Calculated properties

Compound  Symmetry  System  Functional  Remark  Result
FLiPbSe  P4/nmm  -  DFT-r2SCAN  -  mean electron mass 0.32 m_e
MnFeZn2  I4/mmm  at 3 GPa  DFT-PBEsol  -  elastic constant C12 132.7 GPa; elastic constant C13 133.8 GPa; elastic constant C33 203.8 GPa; elastic constant C44 125.0 GPa; largest spin moment on one atom 2.874 μB; Poisson's ratio (Hill average) 0.295
SiCl3  R-3  -  rev-vdW-DF2  doubtful: two programs disagree under rev-vdW-DF2  mean electron mass 1.48 m_e
SnMn2SeS2  C2/m  -  DFT-HSE06  not the ground state  largest spin moment on one atom 4.023 μB
Nb2MnIn  P4/mmm  -1% biaxial strain in the (001) plane  DFT-PBEsol  -  density of states within about 0.2 eV of the Fermi level 0.752 states/eV per atom; mean Fermi velocity 3.430 10⁵ m/s; energy relative to the unstrained cell 3.869 meV/atom; mean in-plane stress, positive in tension -3.581 GPa
Nb2Si6Ta  C222  -  r²SCAN+rVV10  -  volume 14.4 Å³/atom
AlCr  P4/nmm  -  PBEsol+DMFT  -  largest lasting moment of a d shell in the paramagnet 0.204 μB; largest instantaneous moment of a d shell 1.947 μB; mass enhancement of the quasiparticles 1.273
Zr2Sn2S5Se3  P3m1  -  TPSSh  -  computed band gap 1.13 eV
double perovskite Ba2MgO6U  -  +2% biaxial strain in the (111) plane  PET-OMat-S+D3(BJ) (machine-learned potential)  -  volume 15.3 Å³/atom
InLu4Pd5  P4/mmm  -  SevenNet-l3i5 (machine-learned potential)  -  bulk modulus 102 GPa
InLaS3  Cmc21  -  rev-vdW-DF2  -  volume 28.2 Å³/atom
MnCo4Al2Cd  Pmmm  -  DFT-PBEsol  -  volume 12.0 Å³/atom